Computed values

Q: What does r2SCANh give for InFeSr2O5 in Ima2?
A: The calculated electronic band gap is 3.17 eV.

Q: What does r2SCAN give for ordered Cd0.5Zn0.5Te in P-4m2?
A: The calculated electronic band gap is 1.35 eV.

Task: estimate the HSE06 result for MgS in P-6m2.
Answer: calculated electronic band gap 3.52 eV

Q: What does r2SCAN+rVV10 give for 1T-Ta2CS2 in P-3m1?
A: The calculated electronic band gap is 0.00 eV.

Task: estimate the HSE06 result for ScLiTe2 in R-3m.
Answer: calculated electronic band gap 1.20 eV

As measured, LuPO4 (I41/amd) has a band gap of 8.27 eV (approximate).
Q: What does PBE0 give for zircon-type LuPO4 in I4_1/amd?
A: The calculated electronic band gap is 8.75 eV.

Q: What does r2SCAN give for MgCuP in P63/mmc?
A: The calculated electronic band gap is 0.00 eV.

Task: estimate the r2SCAN+rVV10 result for Au3NaRb2As2 in P2_1/m.
Answer: calculated electronic band gap 0.92 eV

Q: What does r2SCAN+rVV10 give for La2GeCl2 in R-3m?
A: The calculated electronic band gap is 0.56 eV.

Q: What does HSE06 give for PtRb2C2 in P-3m1?
A: The calculated electronic band gap is 1.79 eV.

Q: What does HSE06 give for HfYO2N in Cm?
A: The calculated electronic band gap is 3.68 eV.

Task: estimate the r2SCAN result for Tl2GeTeO6 in R3.
Answer: calculated electronic band gap 2.88 eV